According to DFT-HSE06, cubic boron arsenide [F4̄3m, cubic] has a calculated lowest direct bandgap of 4.12 eV, a calculated density of 5.24 g/cc and a formation energy ΔEcp relative to the most competing phases of 14 meV/atom. Experimentally, it has a smallest direct gap of 4.12 eV (298 K, ellipsometry) and a density of 5.22 g/cm³.

According to DFT-r2SCAN, the rhombohedral ordered Hf₁.₅Zr₀.₅C (101̄7) surface [R3̄m, rhombohedral] has a surface energy σ of 2.44 J m⁻².

According to DFT-r2SCAN, the monoclinic Zr₂PtSi₂ (2 0 1̄) surface [C2/m, monoclinic] has a surface energy σ of 1.88 J m⁻².

According to r²SCAN's bands fitted to HSE06's (with spin-orbit coupling), tetragonal AgInS₂ (AIS) [P4̄m2, tetragonal] has an electronic band gap used (HSE06 hybrid functional, spin-orbit effects included) of 1.32 eV.

According to DFT-r2SCAN, tetragonal Si₂BAs [I4̄2d, tetragonal] has an absorption length at 30.4 nm (TDDFT) of 109.8 nm, an absorption length at 58.4 nm (TDDFT) of 43.4 nm, a TDDFT reflectance at 30.4 nm of 0.24 % and a TDDFT reflectance at 58.4 nm of 10.8 %.

At the r²SCAN+rVV10 level, trigonal SrPdTeO₆ [P312, trigonal] shows a calculated density of 5.54 g/cc, a formation energy ΔEcp relative to the most competing phases of -59 meV/atom and an E_coh of 4.46 eV/atom.

According to DFT-r2SCAN, ZnPtF6 [R-3] has a r2SCAN-calculated ε_inf of 3.02.

At the DFT-r2SCAN level, trigonal CaIr₂P₂ [P3₂21, trigonal] shows a calculated density of 9.06 g/cc, a formation energy ΔEcp relative to the most competing phases of -28 meV/atom and an E_coh of 5.65 eV/atom.

At the r²SCAN+rVV10 level, SrZrN2 [P4/nmm] shows a largest longitudinal-mode acousto-optic figure of merit of 3.75 10⁻¹⁵ s³/kg, a maximum Brillouin figure of merit n⁷p²/(ρv) of 73.5 10⁻⁹ m² s/kg, a pressure coefficient of the mean refractive index of 2.18 10⁻³ per GPa and a largest stress-optical coefficient of 40.7 per TPa.

According to DFT-r2SCAN, orthorhombic KAsTeO₆ [Imma, orthorhombic] (NM calculation) has a calculated band gap of 1.29 eV.

At the DFT-r2SCAN level, monoclinic ScTi₅N₄ [C2/m, monoclinic] shows a calculated band gap of 0.00 eV.

According to DFT-r2SCAN, hexagonal Hf₅Sn₃C [P6₃/mcm, hexagonal] has a magnetic moment per atom of 0.00 μB/atom.

According to G0W0 with the Bethe-Salpeter equation (from r²SCAN), orthorhombic ordered Sc₀.₅In₀.₅N [Pmc2₁, orthorhombic] has a lowest direct excitonic transition energy from G₀W₀ and the Bethe–Salpeter equation of 3.01 eV and a calculated binding energy of the exciton associated with the optical gap of 0.17 eV.

According to DFT-r2SCAN, FeAlO3 [R-3] has a site magnetic moment (max.) of 3.86 μB, a magnetic polarization J of 0.00 T and a magnetic energy difference ΔE = E_other − EFM (lowest-energy other order) of -21 meV per magnetic atom. In the lab, FeAlO3 (orthorhombic, Pna21) shows a saturation moment per atom of 0.08 μB (powder, approximate, spontaneous magnetization per Fe).

According to phonons alone in PBEsol, with the spins held in order, at 300 K, trigonal TcFe₅ [P3̄m1, trigonal] has an intrinsic (phonon-limited) resistivity ρ at 300 K of 69.78 uOhm cm and a mean free path of conduction electrons at 300 K limited by lattice vibrations alone of 2.7 nm.

At the DFT-r2SCAN level, monoclinic Sc₂Ti₂N₃ [C2/m, monoclinic] shows a formation energy of -1.78 eV/atom.